{"formula": "InGaZnO4 (amorphous, quench rate = 3 K/ps)", "case": "O atom (bonded to 2 In, 1 Ga and 1 Zn at 1.99 to 2.34 Å), defect-free quenched configuration #4", "xc": "LAK on r2SCAN geometries", "remark": "such values missed their lab check; a learned potential made the glass", "nuclear quadrupole coupling constant C_Q of ¹⁷O [MHz]": 4.71}
{"formula": "adsorbed N2 on CH3-terminated amorphous SiO2, with 4.1 CH3 per nm² bonded to surface Si", "case": "non-dissociative adsorption, θ = 0.69 nm⁻²", "xc": "HSE06-D3//r2SCAN+rVV10", "remark": "not checked against measurements; one small patch, and a learned potential made the glass", "E_ad (negative values indicate attraction to the surface) [eV]": -0.22}